Hf$_2$S$_7$Se$_3$Zr$_3$ (space group Cm), two-dimensional (2D) nanosheet, number of layers: 1 by HSE06+D3 -> electron affinity χ 4.97 eV
Ga$_8$Mg$_3$Sr$_3$ (space group C2/m), neutral antisite Mg on the Sr sublattice (site 1 of 2), 28-atom host supercell, chemical potentials taken from the elemental phases by PET-OMAD-S (machine-learned potential) -> defect formation energy 1.85 eV
GeO2 (space group I-4) by RS-DDH -> theoretical maximum bandgap in the neighbourhood of the Fermi energy 7.870 eV, theoretical gap between the highest occupied and lowest unoccupied levels 7.870 eV; vs experimental value: GeO2 (rutile, P42/mnm): band gap = 4.6 eV
B1 zirconium nitride, neutral H interstitial, 32-site supercell, μ_N at the N-rich limit by LDA (remark: doubtful: it includes the strain energy of another functional's geometry) -> defect formation energy 1.01 eV
Si6C (space group R3m), neutral Si vacancy (site 10 of 12), 42-atom cell by r2SCAN -> average outward relaxation of the first-neighbor shell around the defect -0.516 angstrom, largest atomic shift in the host crystal 1.162 angstrom
Hg$_3$Se$_4$Sn (space group I$\bar{4}$2m) by r²SCAN+D3(BJ)-ATM+SOC (remark: doubtful: the gap is so narrow that the bands may be inverted) -> effective mass of electrons 0.24 mₑ
Pb$_4$S$_4$SeSn(010) surface (space group Cm), 4.2 Å thick film by HSE03 -> theoretical smallest valence-to-conduction band gap at the same k-point 2.126 eV
AlCr(010) surface (space group Pnma), 8.3 Å thick film by PBEsol (remark: doubtful) -> theoretical bandgap energy 0.00 eV
Au$_3$InSc$_2$ (space group P$\bar{3}$m1) by PBEsol -> lowest optical-branch frequency at the BZ center (negative for an imaginary mode) 36.89 cm^-1
2H-MoTe2 (space group P63/mmc), K substituting for Mo, 1 in 8 by LDA (remark: doubtful: it includes the strain energy of another functional's geometry) -> substitution energy E$_{sub}$ 3.28 eV
Ca$_2$Cu$_4$MgSi$_3$ (space group C222), La incorporated on the Ca sublattice, 1/6 substitution by PBEsol -> near-Fermi-level density of states (DOS, window half-width ≈ 0.4 eV) 0.421 states/eV per atom
LaP$_2$Sc(10$\bar{1}$0) surface (space group R$\bar{3}$m), 11.5 Å thick film by r2SCAN -> theoretical bandgap energy 0.00 eV
Co$_2$FeNi (space group P4mm) by r2SCAN -> near-Fermi-level density of states (DOS, window half-width ≈ 0.2 eV) 0.655 states/eV per atom, mean Fermi velocity ⟨v$_F$⟩ 4.217 10⁵ m/s, electron spin polarization in an energy window around E$_F$ -62.84 %, maximum local spin moment 2.830 Bohr magnetons
Mo2ReS4Se2 (space group Cm), sheet, 2 layers by r²SCAN+D3(BJ) -> nearest-neighbor distance averaged over all atoms 2.412 angstrom, distance between the outermost atomic planes 9.510 angstrom, mean layer spacing 6.244 angstrom
In$_2$Pt (space group Fm$\bar{3}$m), Ge incorporated on the In sublattice, 1/16 substitution by mTASK -> near-Fermi-level density of states (DOS, window half-width ≈ 0.4 eV) 0.371 states/eV per atom
Ba$_3$Ge$_2$O$_2$Sr$_3$ (space group R$\bar{3}$m) by r2SCAN -> modulus of rigidity (Hill average) 33.78 GPa, Hill-averaged Young's modulus 81.48 GPa, C11 90.55 GPa, C12 22.81 GPa, C13 25.01 GPa, C33 88.96 GPa
BaClNSr (space group R3m), neutral Sr vacancy, 28-atom host supercell, chemical potentials taken from the elemental phases by r²SCAN+D3(BJ) -> defect formation energy 4.42 eV
Cd$_3$MgO$_6$Sn$_2$ (space group Pm), neutral antisite Cd on the Sn sublattice (site 2 of 2), 24-atom supercell by HSE06+D3 -> theoretical maximum bandgap in the neighbourhood of the Fermi energy 1.371 eV, theoretical gap between the highest occupied and lowest unoccupied levels 1.371 eV
Ag$_3$Te(100) surface (space group I4/mmm), 4.3 Å thick film by HSE06 (remark: doubtful: it includes the strain energy of another functional's geometry) -> surface energy γ 0.46 J m-2
Cl$_3$CoK (space group P6$_3$/mmc) by MACE-MPA-0 (machine-learned potential) -> lowest optical-branch frequency at the BZ center (negative for an imaginary mode) -27.94 cm^-1
Pd$_4$PtTa$_2$(100) surface (space group C2/m), 8.9 Å thick film by PBEsol+SOC -> vacuum work function 4.59 eV
Sc2Hf2Zr (space group R-3m) by PBEsol -> near-Fermi-level density of states (DOS, window half-width ≈ 0.4 eV) 1.460 states/eV per atom
In$_2$PSb (space group C2) by r2SCAN -> volume per atom 30.1 Å³ per atom
AlZn$_3$ (space group P4/mmm), Ag incorporated on the Zn sublattice (next to 4 Al and 8 Zn), 1/24 substitution by HSE06 -> near-Fermi-level density of states (DOS, window half-width ≈ 0.4 eV) 0.262 states/eV per atom
Pt3Pd3S11Cl (space group P1), far pair by r²SCAN+D3(BJ) -> minimum Cl–Cl separation 5.802 angstrom
Cd$_8$S$_3$Se$_4$Te (space group P3m1) by Stillinger-Weber (force field) -> θ$_D$ from the mean sound velocity 268.0 K
rubidium silver bismuth chloride (Rb$_2$AgBiCl$_6$) (space group I4/m), (100) surface, 7.3 Å thick film by r2SCAN -> surface energy γ 0.22 J m-2
Sr2TaNbO6 (space group P4/mmm), neutral Ta interstitial, 30-atom cell by r2SCAN -> near-Fermi-level density of states (DOS, window half-width ≈ 0.4 eV) 0.270 states/eV per atom
V3Zn2N (space group P4132), (001) surface, 4.9 Å film by PBEsol -> surface energy γ 2.93 J m-2
Ta3Mo5 (space group Cmmm), neutral Mo-on-Ta antisite (site 2 of 2), 32-atom cell, Mo-rich by HSE06 (remark: doubtful: it includes the strain energy of another functional's geometry) -> defect formation energy -0.14 eV
CoNiZn2 (space group Fm-3m) by vdW-DF2 -> near-Fermi-level density of states (DOS, window half-width ≈ 0.2 eV) 0.542 states/eV per atom, mean Fermi velocity ⟨v$_F$⟩ 3.623 10⁵ m/s
BaFeMnP$_2$(100) surface (space group I$\bar{4}$m2), 5.7 Å thick film by r2SCAN -> total magnetic moment per atom 1.08 μ_B/atom